First-principles data

When Ti₄BeZn₃Cs₈O₁₆ in No. 5 (wavelength: 1064) is calculated with crystal optics for second-harmonic generation (r2SCAN's bands, shifted to HSE06's gap), the birefringence Δn at 1064 nm is 0.003.